DFT results

DFT (r2SCAN) predicts that Sc₂Hf₂BiSb in I4mm, #107 has an average atomic basin volume of scandium from Bader analysis of 13.2 Å³, an average atomic basin volume of hafnium from Bader analysis of 20.1 Å³, an average atomic basin volume of bismuth from Bader analysis of 37.0 Å³ and an average atomic basin volume of antimony from Bader analysis of 35.8 Å³.
r²SCAN + SOC gives CsInO₂ in Pna2₁, #33 a SOC-induced valence-band spin splitting of 7 meV and a spin-splitting energy ΔE (CB) of 0.00 meV.
DFT (r2SCAN) gives Sc₂Cu₃Ga₅ in Cmc2₁, #36 a 3d-projected local density of states at the Fermi level per eV per scandium atom of 0.75, a 3d-projected local density of states at the Fermi level per eV per copper atom of 0.082, a 4s-projected local density of states at the Fermi level per eV per gallium atom of 0.046 and a 4p-projected local density of states at the Fermi level per eV per gallium atom of 0.27.
DFT (r2SCAN) gives Ba₂(OH)₂ICl in P3m1, #156 a calculated band gap of 4.13 eV.
DFT (r2SCAN) gives NiRh₃Pt in C2/m, #12 an electron occupation of the 3d subshell per nickel atom of 8.7, a mean energy of the filled nickel 3d states measured from the Fermi level of -2.12 eV, an electron occupation of the 4d subshell per rhodium atom of 8.2, a mean energy of the filled rhodium 4d states measured from the Fermi level of -3.05 eV, an electron occupation of the 5d subshell per platinum atom of 8.9 and a mean energy of the filled platinum 5d states measured from the Fermi level of -3.90 eV.
r²SCAN+U gives FrCr(CO3)2 in R-3 a formation energy from the elements of -1.89 eV atom⁻¹.
DFT (r2SCAN) predicts that Cm3CoAl3Ge2 in P-62m has a Cm-site μ_spin magnitude (incl. SO coupling) of 6.57 μB, a size of the spin moment per cobalt atom with spin-orbit interaction included of 0.38 μB and a total ms (with SOC) of 21.33 μB per formula unit.
hybrid DFT (HSE06) gives La₂Cu₂O₅ in P-1, #2 a maximum magnitude of the atomic-sphere moment μ(Cu) of 0.70 μB and a maximum magnitude of the atomic-sphere moment μ(O) of 0.15 μB.
r²SCAN+rVV10 predicts that RbTiSe₂S in P-1, #2 has an EFG tensor eigenvalue Vzz for Rb of 3.16 ×10²¹ V/m², a ηQ(Rb) of 0.07, an absolute value of the nuclear quadrupole coupling constant of rubidium of 10.2 MHz, a max. NQR freq. (Rb) of 5.11 MHz, an EFG tensor eigenvalue Vzz for Ti of 3.24 ×10²¹ V/m² and a ηQ(Ti) of 0.26.
DFT (r2SCAN) predicts that CaAgP₃O₉ in P-1, #2 has an effective electron mass along c* of 0.59 m_e, a conduction-band effective mass at 2° to the b direction of 0.64 m_e and an electron effective mass at 5° from the a axis of 0.67 m_e.
DFT (r2SCAN) predicts that Ag₂BeSiS₄ in I-4, #82 has a modulus of rigidity of 23.5 GPa, an E-modulus of 63.7 GPa, a lateral contraction ratio ν of 0.36, a D_calc of 4.14 g/cm³, a bulk modulus B of 73.8 GPa and an elastic anisotropy index Aᵁ of 0.49.
DFT (r2SCAN) gives Ca2Bi2O2S3 in C2/m a mean net atomic charge of Ca from Bader analysis of 1.58 e, a mean net atomic charge of Bi from Bader analysis of 1.50 e, a mean net atomic charge of O from Bader analysis of -1.36 e and a mean net atomic charge of S from Bader analysis of -1.15 e.
r²SCAN+rVV10 predicts that UBr₃Cl in C2/m, #12 has a NN U–Br separation of 2.65 angstrom and a NN U–Cl separation of 2.67 angstrom.
DFT (r2SCAN) predicts that Sc₂AuZn in P4/mmm, #123 has an absolute value of the nuclear quadrupole coupling constant of zinc of 7.48 MHz and a max. NQR freq. (Zn) of 2.24 MHz.
DFT (r2SCAN) gives Ag₉InAl₂ in P4/mmm, #123 a colour parameter L* of 91, a redness (a*) of 0.00, a b* coordinate in CIELAB colour space of 9 and a CIELAB chroma C* of 9.
DFT (r2SCAN) gives Cs₂Mg₃H₈ in C2/m, #12 an electron occupation of the 5p subshell per cesium atom of 6.0, a band center ε_5p − E_VBM of occupied Cs states of -7.89 eV, an electron occupation of the 1s subshell per hydrogen atom of 1.7 and a band center ε_1s − E_VBM of occupied H states of -1.50 eV.